Relaxed structures from a DFT study of these cases:
- C on O's site with added H near the interface of amorphous SiO2 on amorphous InGaZnO4
- C on O's site near the interface of amorphous SiO2 on amorphous InGaZnO4

They can include metastable forms and reference structures, such as a clean host or a free molecule. Learned potentials proposed many of the starting structures, and made any amorphous part.

A periodic cell (CGa20In20O149Si35Zn20, charge +6), relaxed in HSE06:
245
Lattice="11 0 0 0 11 0 0 0 26.3236" pbc="T T T"
O 4.732 10.146 0.045
O 1.58 7.348 0.326
O 7.705 9.865 0.274
Si 9.354 10.154 0.269
O 6.741 1.796 0.368
Zn 0.418 5.719 0.447
O 4.698 3.668 0.497
Zn 8.818 2.086 0.647
O 2.165 2.382 0.578
O 2.046 10.24 0.591
Ga 6.291 0.057 0.662
In 5.419 5.716 0.775
O 9.497 6.015 0.934
O 10.103 8.893 0.991
O 6.386 7.553 1.16
O 9.626 0.424 1.258
In 8.441 7.632 1.519
Ga 0.99 8.683 1.532
Zn 3.075 3.776 1.73
In 2.054 0.886 1.958
O 1.06 4.611 2.079
O 9.1 3.046 2.31
Zn 4.758 9.22 2.373
O 6.015 10.759 2.435
O 2.933 8.3 2.543
O 4.319 5.323 2.556
Ga 10.705 3.597 2.878
O 0.878 10.275 2.859
O 0.326 7.637 3.06
O 3.501 10.785 3.053
O 3.129 2.47 3.233
O 5.856 2.683 3.335
O 8.234 8.661 3.348
Zn 7.728 2.548 3.518
In 10.237 0.311 3.63
O 0.526 2.004 3.593
Zn 0.964 5.915 3.561
Zn 3.843 6.921 3.595
Ga 5.487 4.427 3.705
O 6.967 5.514 3.769
Ga 2.348 9.55 3.779
Zn 7.282 10.292 3.802
In 4.757 1.073 4.028
O 8.409 0.883 4.331
O 5.179 8.235 4.261
O 10.409 4.646 4.407
Zn 6.896 7.405 4.438
In 9.961 8.165 4.531
Ga 2.049 2.358 4.721
O 2.477 6.184 4.799
In 8.444 5.051 5.243
O 10.448 10.031 5.298
O 6.072 10.918 5.281
O 4.7 4.497 5.399
O 2.885 0.931 5.481
O 8.496 7.078 5.539
O 2.504 9.081 5.515
O 7.369 3.277 5.558
O 1.849 3.71 5.954
Zn 5.177 9.255 6.034
O 0.113 7.251 6.099
Ga 1.889 7.46 6.068
Zn 10.964 4.03 6.247
In 7.591 1.216 6.346
Ga 3.143 5.017 6.273
Ga 5.795 3.722 6.646
O 10.883 2.087 6.92
In 2.224 10.633 6.959
O 5.648 1.948 7.108
O 9.485 4.93 7.155
O 6.298 8.094 7.164
Zn 10.222 9.731 7.217
O 2.824 6.557 7.337
Ga 10.04 6.68 7.501
O 4.248 10.118 7.625
O 8.374 10.616 7.563
O 6.551 4.99 7.753
O 3.827 4.11 7.889
Ga 4.529 0.886 7.988
O 8.345 2.307 8.046
Ga 7.617 8.957 8.049
C 0.061 2.149 8.149
O 0.957 9.551 8.097
O 9.277 8.178 8.19
O 2.726 1.267 8.302
Zn 5.787 6.753 8.466
Ga 2.531 3.047 8.573
O 0.619 3.327 8.639
Ga 7.802 3.919 8.658
O 0.354 6.11 8.757
O 10.856 1.261 8.983
Zn 8.914 0.792 9.141
In 2.273 6.831 9.37
O 4.264 7.608 9.507
Zn 4.829 4.3 9.74
Ga 10.662 4.744 9.746
O 4.931 0.61 9.834
O 6.426 3.258 9.826
O 6.906 9.177 9.761
O 8.835 4.83 9.928
In 4.774 9.491 9.966
Zn 0.883 9.552 10.054
O 3.161 2.971 10.329
O 6.234 6.142 10.445
Ga 6.353 1.556 10.454
O 3.479 5.529 10.564
O 10.24 10.388 10.712
O 7.906 0.693 10.788
O 1.325 7.87 10.947
O 2.807 10.033 10.898
In 2.941 1.059 11.042
In 8.411 9.456 11.184
O 0.565 4.931 11.303
Ga 7.858 5.821 11.257
Ga 4.729 6.718 11.383
O 9.823 2.596 11.598
Zn 2.452 4.253 11.599
O 8.914 7.266 11.702
Ga 10.505 0.887 11.842
O 1.217 1.516 12.085
O 4.814 8.5 12.085
O 5.985 2.086 12.186
In 8.005 2.768 12.425
In 0.201 6.859 12.383
O 7.389 4.703 12.66
Zn 0.025 3.784 12.854
In 2.767 8.991 12.896
O 3.665 1.066 13.024
O 4.465 5.757 13.072
O 7.635 9.424 13.083
O 2.173 7.01 13.444
O 9.891 10.984 13.372
Si 5.183 1.435 13.494
O 2.249 4.342 13.474
O 10.481 8.398 13.633
O 10.272 5.47 13.667
Zn 8.568 7.776 13.686
Ga 5.798 9.101 13.684
O 5.951 0.053 13.812
O 1.364 10.252 13.87
Si 3.02 5.697 13.951
In 5.81 4.489 14.127
In 1.818 1.447 14.16
Si 10.802 9.879 14.175
Zn 7.902 0.075 14.26
O 8.313 2.006 14.32
O 10.951 2.529 14.291
O 5.218 2.623 14.532
O 6.607 7.574 14.452
O 4.095 9.181 14.594
Si 9.61 2.521 15.205
Si 9.872 5.472 15.25
O 8.74 6.665 15.427
O 3.54 5.624 15.473
O 9.249 4.035 15.621
O 10.321 10.008 15.716
O 6.551 5.236 15.774
Si 7.096 6.713 15.764
O 2.253 1.913 16.012
O 0.152 5.778 16.141
Si 4.091 9.621 16.203
O 5.444 10.486 16.345
O 9.853 1.516 16.42
O 7.942 10.794 16.454
O 2.796 10.461 16.618
Si 9.558 10.969 16.784
O 4.411 3.672 16.996
Si 3.659 5.085 17.039
O 6.745 7.466 17.122
O 4.255 8.351 17.147
Si 6.539 0.154 17.308
Si 2.528 0.954 17.267
O 6.314 1.746 17.368
O 2.159 4.989 17.616
Si 0.645 5.552 17.67
Si 5.002 2.525 17.962
O 4.596 6.024 17.968
Si 5.335 7.451 17.951
O 3.837 1.408 18.111
O 1.275 0.905 18.266
O 0.615 7.014 18.349
O 9.964 10.688 18.291
O 10.649 4.528 18.432
O 6.558 10.498 18.768
Si 10.943 0.703 19.143
O 10.077 2.062 19.312
O 5.462 3.173 19.368
O 5.791 8.041 19.381
Si 10.402 3.583 19.731
O 2.662 8.053 19.696
Si 1.189 7.383 19.805
Si 5.932 9.57 19.94
O 3.236 4.161 20.282
O 4.41 9.942 20.347
O 0.322 0.056 20.556
O 0.766 3.465 20.574
Si 4.793 3.939 20.609
O 1.315 6.012 20.639
O 0.226 8.422 20.577
O 9.232 4.218 20.691
O 5.422 5.413 20.888
Si 3.403 8.818 20.922
Si 1.856 4.546 21
O 6.805 9.706 21.277
Si 0.689 9.741 21.405
O 4.157 7.68 21.826
O 2.264 9.596 21.761
O 4.957 3.063 21.962
Si 5.129 6.423 22.108
Si 8.871 4.054 22.249
O 7.525 3.217 22.48
O 2.051 4.51 22.593
O 6.568 7.012 22.572
O 6.161 0.9 22.684
Si 6.846 10.442 22.724
O 10.944 9.829 22.821
Si 6.14 2.482 22.881
O 10.133 3.373 22.99
O 8.42 10.72 23.007
O 8.669 5.484 23.124
O 4.464 5.519 23.324
O 8.975 8.174 23.277
Si 7.943 6.949 23.375
Si 9.533 9.699 23.526
Si 3.019 4.913 23.779
O 6.185 9.574 23.908
O 5.832 2.821 24.453
Si 10.588 3.276 24.527
O 2.337 6.162 24.583
O 0.779 2.205 24.7
O 3.05 3.56 24.71
O 2.905 8.925 24.893
O 3.041 0.778 25.028
O 7.557 6.871 24.98
O 9.832 10.139 25.075
O 10.881 4.764 25.161
Si 2.295 2.233 25.263
O 9.206 2.949 25.359
In 8.745 5.115 25.547
Si 2.768 7.407 25.494
In 6.047 8.376 25.479
Si 3.168 10.306 25.721
Si 5.997 3.115 26.011
O 4.315 7.108 25.978
O 6.942 4.436 26.317

A periodic cell (CGa20In20O149Si35Zn20, charge +4), relaxed in HSE06:
245
Lattice="11 0 0 0 11 0 0 0 26.3236" pbc="T T T"
O 6.839 4.459 0.017
O 7.439 9.855 0.17
Si 9.088 9.971 0.274
O 1.436 7.389 0.435
O 6.638 1.797 0.452
O 4.608 3.671 0.532
Zn 0.355 5.598 0.527
Zn 8.777 1.987 0.642
O 2.223 2.466 0.615
O 2.098 10.462 0.667
Ga 6.133 0.075 0.759
In 5.259 5.707 0.784
O 9.406 5.889 0.947
O 9.707 8.697 1.097
O 9.405 0.251 1.216
O 6.292 7.511 1.297
Ga 0.491 8.416 1.655
Zn 3.011 3.808 1.916
In 8.284 7.231 1.905
In 1.992 0.985 2.026
O 1.046 4.56 2.081
O 9.005 3.102 2.201
Zn 5.174 8.75 2.526
O 5.923 10.605 2.526
O 3.286 8.191 2.611
O 4.395 5.263 2.659
Ga 10.686 3.435 2.793
O 0.779 9.82 2.851
O 0.02 7.226 3.034
O 0.374 1.733 3.071
O 5.878 2.64 3.314
O 3.232 0.006 3.364
Zn 7.765 2.467 3.469
O 2.996 2.612 3.501
In 10.259 0.118 3.599
O 8.117 8.472 3.566
Ga 2.447 9.419 3.634
Ga 5.631 4.396 3.775
O 7.13 5.497 3.822
Zn 0.9 5.658 3.784
Zn 3.887 6.785 3.795
Zn 7.336 10.213 3.881
In 4.859 1.01 4.067
O 8.452 0.83 4.287
O 10.494 4.373 4.385
O 5.273 8.049 4.506
In 9.948 8.016 4.613
O 2.453 6.093 4.9
Zn 6.939 7.235 4.964
Ga 2.404 2.354 5.183
In 8.674 4.832 5.261
O 10.271 9.891 5.295
O 6.181 10.872 5.341
O 4.807 4.517 5.452
O 2.477 9.09 5.459
O 7.402 3.205 5.563
O 1.078 1.042 5.805
O 8.662 6.838 5.754
O 3.726 1.242 5.898
O 0.189 7.225 6.143
Zn 5.243 9.256 6.109
Ga 1.959 7.475 6.162
In 7.674 1.2 6.36
O 1.995 3.628 6.438
Ga 3.242 5.017 6.389
C 0.196 1.428 6.687
Ga 5.826 3.725 6.79
In 2.303 10.552 7.009
Zn 10.589 3.243 7.224
O 6.449 8.076 7.163
Zn 10.432 9.563 7.223
O 9.503 4.851 7.305
O 5.987 1.992 7.449
O 2.987 6.588 7.373
Ga 10.074 6.631 7.514
O 10.941 0.579 7.578
O 4.331 10.14 7.632
O 8.373 10.671 7.597
Ga 4.502 1.009 7.717
O 6.686 5.041 7.76
O 4.068 4.037 7.917
O 8.75 2.438 8.024
Ga 7.711 9.018 8.086
O 1.3 9.128 8.132
O 9.364 8.208 8.183
O 2.72 1.257 8.365
Ga 2.443 3.113 8.442
Zn 5.874 6.764 8.495
Ga 8.024 4.046 8.641
O 0.392 6.281 8.841
O 0.677 3.428 8.897
Zn 9.221 0.843 9.026
In 2.299 7.039 9.347
O 4.349 7.707 9.486
O 4.977 0.696 9.722
Zn 4.902 4.278 9.75
Ga 10.838 4.795 9.79
O 6.991 9.252 9.786
O 6.676 3.372 9.895
In 4.838 9.612 9.853
O 8.976 4.981 9.972
Zn 1.023 9.666 10.015
Ga 6.431 1.597 10.25
O 3.269 3.101 10.244
O 10.376 10.706 10.354
O 3.514 5.657 10.529
O 6.306 6.228 10.458
O 8.028 0.827 10.669
O 2.878 10.149 10.811
In 3.047 1.179 10.869
O 1.414 8.06 11.082
Ga 7.959 5.955 11.229
In 8.501 9.704 11.173
Ga 4.766 6.805 11.335
O 0.649 5.1 11.39
O 9.927 2.753 11.521
Zn 2.503 4.333 11.523
Ga 10.623 1.065 11.699
O 8.978 7.429 11.708
O 1.322 1.64 11.977
O 6.045 2.058 12.055
O 4.813 8.569 12.062
In 8.025 2.845 12.162
In 0.221 6.952 12.395
O 7.493 4.784 12.616
In 2.741 9.015 12.769
O 3.697 1.183 12.916
Zn 0.084 3.901 12.857
O 7.627 9.544 13.037
O 9.928 10.934 13.006
O 4.504 5.819 13.064
Si 5.216 1.512 13.379
O 2.326 4.333 13.437
O 2.191 7.026 13.455
Ga 5.756 9.182 13.629
O 10.279 5.561 13.666
Zn 8.572 7.907 13.661
O 10.508 8.455 13.694
O 5.896 0.112 13.807
O 1.382 10.354 13.776
Si 3.051 5.718 13.921
In 1.903 1.57 14.042
In 5.914 4.553 14.012
Si 10.816 9.994 14.028
O 8.361 2.022 14.107
Zn 7.835 0.166 14.174
O 10.957 2.562 14.234
O 5.292 2.701 14.418
O 6.626 7.713 14.442
O 4.042 9.234 14.541
Si 9.569 2.587 15.075
Si 9.815 5.527 15.216
O 8.71 6.736 15.421
O 9.143 4.087 15.477
O 3.486 5.658 15.473
O 10.233 10.278 15.516
O 6.478 5.343 15.717
Si 7.064 6.803 15.732
O 2.215 1.916 15.953
Si 4.025 9.646 16.143
O 0.071 5.732 16.168
O 5.361 10.534 16.324
O 9.713 1.679 16.385
O 7.866 10.87 16.405
O 2.724 10.46 16.603
Si 9.477 0.114 16.683
O 4.361 3.699 16.998
Si 3.612 5.116 17.016
O 6.703 7.516 17.114
O 4.205 8.37 17.085
Si 2.469 0.967 17.213
Si 6.466 0.195 17.27
O 6.25 1.787 17.363
O 2.115 5.003 17.624
Si 0.592 5.543 17.683
Si 5.276 7.486 17.913
Si 4.928 2.543 17.958
O 4.543 6.057 17.954
O 3.77 1.416 18.076
O 1.222 0.952 18.233
O 9.921 10.749 18.165
O 0.548 7.026 18.326
O 10.605 4.538 18.49
O 6.485 10.529 18.728
Si 10.885 0.712 19.088
O 10.026 2.067 19.319
O 5.361 3.149 19.393
O 5.703 8.084 19.351
O 2.581 8.121 19.657
Si 10.322 3.585 19.773
Si 1.137 7.396 19.774
Si 5.861 9.61 19.908
O 4.343 9.986 20.345
O 3.116 4.022 20.367
O 0.22 0.009 20.487
O 1.321 6.01 20.565
O 0.151 8.383 20.585
O 0.646 3.486 20.676
Si 4.689 3.886 20.651
O 9.126 4.187 20.726
O 5.241 5.395 20.878
Si 3.323 8.862 20.9
Si 1.769 4.552 21.049
O 6.764 9.764 21.221
Si 0.586 9.727 21.391
O 2.167 9.62 21.741
O 4.072 7.71 21.782
O 4.918 3.038 22.01
Si 5.018 6.438 22.085
Si 8.791 3.999 22.294
O 7.479 3.109 22.515
O 6.504 6.948 22.462
O 1.928 4.661 22.641
Si 6.745 10.38 22.729
O 6.064 0.844 22.774
O 10.817 9.816 22.797
Si 6.074 2.431 22.947
O 10.078 3.357 23.022
O 8.309 10.636 23.097
O 8.532 5.413 23.179
O 8.895 8.071 23.206
O 4.356 5.601 23.343
Si 7.807 6.902 23.37
Si 9.429 9.584 23.539
Si 2.909 5.031 23.835
O 6.054 9.383 23.769
O 5.78 2.808 24.508
Si 10.53 3.282 24.567
O 2.979 3.665 24.72
O 2.252 6.27 24.676
O 0.749 2.255 24.774
O 3.023 0.883 24.977
O 7.393 6.864 24.962
O 2.761 9.02 24.996
O 9.71 9.853 25.125
O 10.798 4.785 25.168
Si 2.283 2.315 25.314
O 9.147 2.926 25.378
In 8.64 5.094 25.546
In 5.974 8.442 25.528
Si 2.651 7.517 25.616
Si 3.118 10.439 25.758
Si 5.917 3.115 26.074
O 4.211 7.195 26.068
O 4.711 10.228 26.249

A periodic cell (CGa20In20O149Si35Zn20, charge +4), relaxed in HSE06:
245
Lattice="11 0 0 0 11 0 0 0 26.3236" pbc="T T T"
O 6.809 4.477 0.034
O 7.457 9.87 0.15
Si 9.124 10.037 0.16
O 6.58 1.811 0.429
O 1.47 7.399 0.43
O 4.559 3.698 0.522
Zn 0.362 5.678 0.5
Zn 8.715 2.07 0.579
O 2.209 2.354 0.632
O 1.939 10.248 0.631
Ga 6.119 0.074 0.734
In 5.274 5.722 0.837
O 9.497 0.398 0.88
O 9.416 5.977 0.946
O 9.796 8.858 1.106
O 6.319 7.552 1.282
Ga 0.63 8.632 1.579
In 8.352 7.424 1.813
Zn 3.014 3.731 1.916
In 1.851 0.849 1.97
O 1.073 4.569 2.023
O 9.013 3.132 2.174
Zn 5.209 8.789 2.538
O 5.983 10.626 2.514
O 3.314 8.217 2.621
O 4.42 5.27 2.687
Ga 10.691 3.486 2.757
O 0.823 9.978 2.949
O 0.189 7.397 3.005
O 0.421 1.812 3.13
O 3.278 0.023 3.234
O 5.939 2.649 3.317
Zn 7.82 2.46 3.468
O 3.099 2.646 3.567
O 8.16 8.502 3.572
Zn 0.948 5.73 3.67
Ga 2.508 9.45 3.661
Ga 5.64 4.388 3.804
Zn 3.928 6.802 3.801
O 7.113 5.499 3.909
Zn 7.41 10.27 3.862
In 10.482 0.259 4.042
In 4.846 1.051 4.032
O 8.54 0.861 4.344
O 10.504 4.483 4.311
O 5.303 8.08 4.501
In 10.005 8.019 4.577
O 2.47 6.091 4.879
Zn 6.978 7.255 4.963
Ga 2.419 2.361 5.2
In 8.692 4.843 5.251
O 6.199 10.917 5.301
O 4.8 4.495 5.472
O 2.502 9.109 5.474
O 10.264 9.832 5.455
O 7.424 3.213 5.598
O 1.032 1.032 5.808
O 8.726 6.858 5.754
O 3.685 1.168 5.901
Ga 1.994 7.459 6.123
Zn 5.298 9.296 6.098
O 0.218 7.301 6.184
In 7.66 1.213 6.381
Ga 3.242 5.006 6.397
O 1.992 3.617 6.458
C 0.188 1.417 6.754
Ga 5.848 3.744 6.798
In 2.35 10.55 7.035
O 6.476 8.077 7.14
Zn 10.578 3.231 7.287
O 9.507 4.845 7.3
Zn 10.551 9.444 7.327
O 3.004 6.591 7.36
O 5.974 2.012 7.452
Ga 10.059 6.628 7.49
O 10.963 0.563 7.632
O 4.379 10.146 7.646
O 8.323 10.701 7.638
Ga 4.509 1.017 7.74
O 6.689 5.053 7.787
O 4.064 4.047 7.937
O 8.758 2.441 8.065
Ga 7.723 9.024 8.083
O 9.359 8.189 8.234
O 1.37 9.14 8.21
O 2.727 1.264 8.38
Ga 2.452 3.125 8.47
Zn 5.872 6.787 8.49
Ga 8.023 4.049 8.663
O 0.392 6.293 8.827
O 0.687 3.44 8.929
Zn 9.196 0.828 9.055
In 2.294 7.073 9.328
O 4.351 7.718 9.48
O 4.98 0.702 9.737
Zn 4.914 4.298 9.758
Ga 10.84 4.825 9.793
O 6.987 9.223 9.787
O 6.684 3.368 9.915
In 4.851 9.616 9.869
O 8.976 4.994 9.98
Zn 1.041 9.695 10.086
Ga 6.433 1.595 10.277
O 3.282 3.108 10.266
O 10.367 10.691 10.383
O 3.493 5.676 10.523
O 6.288 6.213 10.459
O 8.018 0.805 10.7
O 2.895 10.157 10.841
In 3.055 1.188 10.891
O 1.423 8.062 11.104
Ga 7.946 5.961 11.232
In 8.495 9.668 11.172
Ga 4.753 6.806 11.333
O 0.641 5.108 11.398
O 9.914 2.75 11.53
Zn 2.499 4.35 11.524
Ga 10.603 1.062 11.717
O 8.966 7.434 11.71
O 1.311 1.627 11.978
O 6.038 2.068 12.073
O 4.816 8.562 12.069
In 8.016 2.864 12.176
In 0.226 6.951 12.409
O 7.481 4.8 12.626
In 2.745 9.008 12.786
O 3.696 1.189 12.933
Zn 0.074 3.9 12.857
O 7.624 9.533 13.041
O 9.92 10.944 13.041
O 4.491 5.811 13.062
Si 5.216 1.512 13.397
O 2.313 4.33 13.439
O 2.183 7.022 13.477
Ga 5.76 9.178 13.638
O 10.255 5.559 13.661
Zn 8.568 7.898 13.672
O 10.5 8.452 13.692
O 5.898 0.109 13.81
O 1.378 10.347 13.783
Si 3.043 5.71 13.927
In 1.891 1.569 14.039
In 5.901 4.555 14.023
Si 10.813 9.987 14.04
O 8.351 2.028 14.111
Zn 7.845 0.166 14.151
O 10.951 2.564 14.239
O 5.297 2.699 14.439
O 6.625 7.706 14.454
O 4.044 9.223 14.547
Si 9.563 2.582 15.079
Si 9.809 5.518 15.216
O 8.711 6.731 15.438
O 9.139 4.081 15.489
O 3.493 5.642 15.473
O 10.234 10.249 15.532
O 6.48 5.336 15.727
Si 7.064 6.798 15.745
O 2.238 1.918 15.941
O 0.085 5.715 16.145
Si 4.021 9.636 16.149
O 5.356 10.524 16.326
O 9.708 1.658 16.378
O 7.86 10.85 16.41
O 2.717 10.453 16.599
Si 9.47 0.095 16.683
O 4.37 3.685 16.995
Si 3.614 5.097 17.015
O 6.697 7.509 17.125
O 4.199 8.362 17.093
Si 2.469 0.963 17.201
Si 6.463 0.178 17.275
O 6.252 1.77 17.373
O 2.115 4.972 17.616
Si 0.594 5.517 17.663
Si 5.268 7.473 17.92
Si 4.927 2.526 17.957
O 4.535 6.044 17.956
O 3.766 1.403 18.074
O 1.207 0.966 18.198
O 9.916 10.733 18.164
O 0.553 6.998 18.306
O 10.595 4.521 18.463
O 6.471 10.509 18.733
Si 10.881 0.713 19.064
O 10.006 2.056 19.295
O 5.345 3.136 19.394
O 5.691 8.064 19.363
O 2.578 8.086 19.647
Si 10.304 3.573 19.748
Si 1.127 7.373 19.757
Si 5.841 9.594 19.913
O 4.32 9.96 20.344
O 3.095 4.019 20.37
O 0.246 0.019 20.457
O 0.137 8.386 20.529
Si 4.668 3.873 20.646
O 1.29 6 20.578
O 0.627 3.471 20.651
O 9.105 4.17 20.696
O 5.223 5.381 20.872
Si 3.304 8.831 20.896
Si 1.741 4.537 21.05
O 6.727 9.76 21.235
Si 0.577 9.721 21.345
O 2.147 9.594 21.727
O 4.025 7.675 21.794
O 4.897 3.025 22.003
Si 4.971 6.403 22.09
Si 8.774 3.986 22.266
O 7.469 3.083 22.489
O 6.437 6.935 22.491
O 1.888 4.621 22.647
O 10.78 9.814 22.729
Si 6.71 10.382 22.74
O 6.033 0.846 22.798
Si 6.058 2.436 22.944
O 10.079 3.371 22.992
O 8.85 8.048 23.039
O 8.5 5.4 23.127
O 8.278 10.627 23.092
O 4.316 5.536 23.332
Si 7.79 6.881 23.317
Si 9.392 9.534 23.446
Si 2.887 4.941 23.841
O 6.009 9.401 23.79
O 5.758 2.851 24.495
Si 10.483 3.326 24.552
O 2.942 3.55 24.697
O 2.262 6.159 24.734
O 0.658 2.257 24.824
O 7.442 6.889 24.93
O 2.782 8.933 24.943
O 2.882 0.772 25.003
O 9.684 9.665 25.032
O 10.774 4.819 25.162
Si 2.205 2.241 25.323
O 9.058 3.026 25.314
In 5.986 8.431 25.527
In 8.618 5.146 25.569
Si 2.675 7.447 25.608
Si 3.05 10.33 25.757
Si 5.872 3.141 26.066
O 4.24 7.164 26.058
O 4.635 10.212 26.305

A periodic cell (CGa20In20O149Si35Zn20, charge +5, net moment 1 μB), relaxed in HSE06:
245
Lattice="11 0 0 0 11 0 0 0 26.3236" pbc="T T T"
O 6.836 4.444 0.008
O 7.448 9.836 0.191
Si 9.095 9.996 0.261
O 1.447 7.363 0.412
O 6.629 1.782 0.453
O 4.607 3.658 0.543
Zn 0.355 5.593 0.506
Zn 8.748 2.002 0.65
O 2.219 2.434 0.601
O 2.066 10.401 0.634
Ga 6.119 0.058 0.74
In 5.256 5.691 0.784
O 9.407 5.895 0.93
O 9.757 8.718 1.043
O 9.387 0.258 1.246
O 6.264 7.51 1.287
Ga 0.539 8.426 1.619
In 8.289 7.312 1.767
Zn 2.981 3.789 1.883
In 1.946 0.939 1.98
O 1.024 4.55 2.078
O 8.984 3.115 2.208
Zn 5.126 8.743 2.488
O 5.881 10.592 2.51
O 4.339 5.263 2.65
O 3.246 8.18 2.609
Ga 10.671 3.427 2.793
O 0.76 9.839 2.824
O 0.352 1.722 3.028
O 0.069 7.259 3.035
O 3.188 0.004 3.345
O 5.842 2.606 3.335
In 10.186 0.112 3.486
Zn 7.73 2.498 3.465
O 3.007 2.623 3.494
O 8.121 8.502 3.468
Ga 2.41 9.414 3.624
Ga 5.535 4.355 3.764
O 7.048 5.421 3.819
Zn 0.878 5.652 3.762
Zn 3.844 6.779 3.799
Zn 7.308 10.215 3.842
In 4.828 0.965 4.048
O 8.416 0.841 4.261
O 10.487 4.343 4.415
O 5.247 8.043 4.501
In 9.927 8.037 4.572
Zn 6.923 7.211 4.775
O 2.417 6.075 4.925
Ga 2.444 2.404 5.167
In 8.64 4.859 5.23
O 10.229 9.931 5.254
O 6.164 10.854 5.324
O 2.454 9.068 5.441
O 4.712 4.431 5.454
O 7.401 3.203 5.575
O 8.596 6.871 5.647
O 0.975 1.111 5.682
O 3.641 1.168 5.906
Zn 5.319 9.217 6.132
O 0.138 7.284 6.17
Ga 1.917 7.465 6.16
In 7.651 1.176 6.317
O 1.894 3.605 6.445
Ga 3.184 5.006 6.427
C 0.225 1.386 6.639
Ga 5.831 3.717 6.75
In 2.419 10.53 6.961
Zn 10.642 3.397 7.242
Zn 10.411 9.547 7.162
O 9.469 4.927 7.278
O 6.463 8.117 7.275
O 5.969 1.985 7.408
O 2.928 6.591 7.398
O 10.886 0.69 7.566
Ga 10.094 6.658 7.579
O 8.372 10.713 7.622
O 6.65 5.037 7.745
O 4.389 10.128 7.658
Ga 4.522 0.993 7.783
O 4.002 4.027 7.92
O 8.848 2.495 7.966
O 1.218 9.286 8.057
O 9.369 8.228 8.204
Ga 7.727 9.059 8.172
O 2.716 1.231 8.364
Ga 2.446 3.077 8.502
Zn 5.896 6.763 8.525
Ga 8.019 4.067 8.614
O 0.669 3.399 8.908
O 0.406 6.229 8.863
Zn 9.159 0.904 9.056
In 2.321 6.956 9.415
O 4.348 7.691 9.519
O 4.992 0.688 9.748
Zn 4.907 4.27 9.729
O 6.661 3.365 9.828
Ga 10.829 4.755 9.854
O 7.046 9.333 9.881
In 4.879 9.586 9.91
O 8.974 4.982 9.96
Zn 1.027 9.682 9.979
Ga 6.412 1.628 10.308
O 3.285 3.067 10.263
O 10.397 10.789 10.288
O 6.341 6.246 10.476
O 3.563 5.609 10.553
O 8.039 0.913 10.726
O 2.893 10.13 10.832
In 3.07 1.152 10.919
O 1.396 8.062 11.037
Ga 7.983 5.945 11.257
In 8.558 9.791 11.278
O 0.699 5.103 11.402
Ga 4.8 6.784 11.369
O 9.973 2.804 11.523
Zn 2.542 4.294 11.562
Ga 10.675 1.11 11.656
O 9.009 7.412 11.741
O 1.358 1.676 11.996
O 6.037 2.116 12.084
O 4.837 8.561 12.074
In 8.079 2.809 12.218
In 0.22 6.965 12.387
O 7.51 4.751 12.619
In 2.759 9.021 12.79
Zn 0.148 3.923 12.915
O 9.969 10.887 12.882
O 3.705 1.201 12.951
O 4.522 5.802 13.08
O 7.662 9.545 13.127
Si 5.226 1.524 13.404
O 2.215 7.031 13.425
O 2.331 4.34 13.466
Ga 5.775 9.163 13.649
O 10.306 5.569 13.675
Zn 8.595 7.888 13.688
O 10.538 8.455 13.71
O 5.896 0.106 13.776
O 1.393 10.371 13.777
Si 3.065 5.728 13.935
In 5.939 4.54 14.034
Si 10.821 10.006 13.992
In 1.913 1.561 14.082
O 8.396 1.966 14.133
O 10.967 2.537 14.243
Zn 7.78 0.144 14.32
O 6.613 7.666 14.431
O 5.328 2.688 14.467
O 4.058 9.235 14.551
Si 9.588 2.578 15.097
Si 9.826 5.526 15.221
O 9.145 4.084 15.449
O 8.715 6.732 15.424
O 10.194 10.35 15.448
O 3.488 5.683 15.486
O 6.499 5.321 15.743
Si 7.065 6.79 15.741
O 2.221 1.951 15.982
O 0.075 5.723 16.178
Si 4.042 9.664 16.153
O 5.388 10.547 16.314
O 9.725 1.704 16.429
O 7.878 10.883 16.437
O 2.743 10.493 16.591
Si 9.497 0.133 16.692
O 4.37 3.713 17.002
Si 3.613 5.126 17.029
O 6.702 7.527 17.107
O 4.213 8.399 17.106
Si 2.489 0.989 17.232
Si 6.466 0.211 17.295
O 6.268 1.803 17.37
O 2.117 5.005 17.631
Si 0.592 5.537 17.697
Si 5.282 7.496 17.92
Si 4.947 2.563 17.965
O 4.544 6.071 17.958
O 3.798 1.426 18.085
O 9.972 10.73 18.15
O 1.249 0.965 18.255
O 0.543 7.019 18.34
O 10.607 4.522 18.489
O 6.476 10.537 18.744
Si 10.906 0.708 19.096
O 10.025 2.05 19.323
O 5.384 3.17 19.396
O 5.718 8.081 19.358
O 2.582 8.098 19.678
Si 10.326 3.57 19.774
Si 1.13 7.384 19.791
Si 5.858 9.606 19.918
O 3.129 4.047 20.341
O 4.339 9.974 20.349
O 0.235 0.003 20.493
Si 4.697 3.904 20.648
O 1.298 5.997 20.583
O 0.15 8.38 20.6
O 0.659 3.464 20.664
O 9.134 4.181 20.727
O 5.262 5.406 20.886
Si 3.324 8.85 20.913
Si 1.775 4.538 21.038
O 6.763 9.752 21.227
Si 0.595 9.723 21.4
O 4.08 7.708 21.804
O 2.173 9.611 21.756
O 4.905 3.052 22.009
Si 5.029 6.438 22.099
Si 8.791 4.005 22.293
O 7.465 3.14 22.525
O 6.507 6.959 22.497
O 1.948 4.617 22.63
O 6.063 0.858 22.74
Si 6.748 10.398 22.72
O 10.827 9.827 22.805
Si 6.064 2.441 22.937
O 10.07 3.346 23.02
O 8.313 10.662 23.07
O 8.55 5.425 23.186
O 8.898 8.096 23.238
O 4.367 5.586 23.35
Si 7.823 6.913 23.387
Si 9.43 9.617 23.532
Si 2.922 4.997 23.824
O 6.062 9.424 23.785
O 5.766 2.787 24.507
Si 10.528 3.257 24.561
O 2.989 3.634 24.717
O 2.249 6.23 24.661
O 0.747 2.229 24.762
O 3.016 0.85 24.971
O 7.409 6.869 24.983
O 2.769 8.984 24.962
O 9.705 9.941 25.112
O 10.797 4.756 25.168
Si 2.281 2.287 25.296
O 9.145 2.901 25.377
In 8.641 5.07 25.533
In 5.953 8.424 25.501
Si 2.654 7.483 25.585
Si 3.105 10.399 25.733
O 4.212 7.168 26.049
Si 5.908 3.102 26.068
O 4.694 10.196 26.252
